## slab model of the orthorhombic Pca21 HfO₂ (001) surface (free-standing, 6 cation layers), polar axis along c, N-for-O substitution on the positive face and H⁺ adsorption on the negative face, 1 of each per 26 Å² cell
HSE06 on r2SCAN+rVV10 geometries results
remark: not checked against measurements; rough, as the bare film leaves this phase
reaction energy ΔEr of the bare film with NH₃, releasing H₂O, per pair of charges placed on the faces (negative if exothermic): 3.108 eV

## T-phase (P42/nmc) ZrO₂ (100) film with 8 layers of metal ions and vacuum on both sides, Miller indices referred to a 3.6 × 3.6 × 5.2 Å cell, 4 H₂O adsorbed per 37 Å² surface cell on each side
one-shot HSE06 on r2SCAN+rVV10 orbitals and geometries results
remark: the same calculation in r2SCAN+rVV10 missed its lab check; rough, as the bare film leaves this phase
ΔE_ads per H₂O vs. the bare slab (exothermic if negative): -0.891 eV

## a free-standing (001) film of 2 cation layers cut from polar orthorhombic (Pca21) Hf0.5Zr0.5O2, polar axis c, Hf and Zr in alternate planes, with 1 × (F⁻ added on the positive face and O replaced by F on the negative face) per 26 Å² cell
r2SCAN+rVV10 results
remark: not checked against measurements; it may have no barrier to the lower form; rough, as the bare film leaves this phase; only metastable
reaction energy ΔEr of the bare film with HF, releasing H₂O, per pair of charges placed on the faces (negative if exothermic): -1.642 eV